| compound | symmetry | system | method | remark | surface energy [J m-2] |
|---|---|---|---|---|---|
| NbCu2Au15In2(123) | C2/m | - | r²SCAN | - | 0.96 |
| Ga2SnBi2(101) | I4/mmm | - | r2SCAN+rVV10 | perhaps lowered by a distortion | 0.48 |
| GeSi3O8(010) | Cc | - | r²SCAN | - | 1.94 |
| Hf2Zr2Tl2C3 | P-3m1 | (0001) surface | r²SCAN | - | 0.43 |
| Sc5Te4Se4(001) | P2/m | - | r2SCAN+rVV10 | - | 0.13 |
| Tl8TiO6(10-11) | R-3 | - | r2SCAN+rVV10 | - | 0.27 |
| Cr3B4 | Immm | (141) surface | r²SCAN | - | 2.77 |
| Hf2ZrGe3(001) | Pnma | - | r²SCAN | - | 1.36 |
| NiGaSn | R-3m | (01-15) surface, no spin | PBEsol | - | 0.96 |
| Ca2Ti4O7 | I4/mmm | (100) surface | r²SCAN | - | 0.97 |
| Cu2Al3(10-10) | P-3m1 | - | r²SCAN | - | 1.20 |
| Ag11Be2Al11Te24(11-2) | C2 | - | r²SCAN | - | 0.35 |
| CdBe3Te4(110) | P-43m | - | r2SCAN+rVV10 | - | 0.45 |
| Cs7Zn12InSe16(110) | P1 | - | r2SCAN+rVV10 | - | 0.42 |
| antifluorite lithium telluride(110) | Fm-3m | - | r2SCAN+rVV10 | - | 0.44 |
| Cs3SbSe3 | P213 | (100) surface | r2SCAN+rVV10 | - | 0.23 |
| Rb3YF6(211) | Ia-3 | - | r2SCAN+rVV10 | may be polar | 0.50 |
| SnGe4(321) | I4_1/a | - | r2SCAN+rVV10 | - | 1.15 |
| In2SiS3(01-1) | P-1 | - | r2SCAN+rVV10 | - | 0.20 |
| K6Hf12N17(001) | P2/m | - | r²SCAN | - | 0.38 |
| V2Ag6C | R-3m | (0001) surface | r²SCAN | - | 0.89 |
| Pt4AgSn5(510) | Cmcm | - | r²SCAN | - | 0.92 |
| CuTaS3 | Pnma | (102) surface | r²SCAN | - | 0.29 |
| barium aluminum niobate(10-11) | P6_3/mmc | - | r²SCAN | - | 1.30 |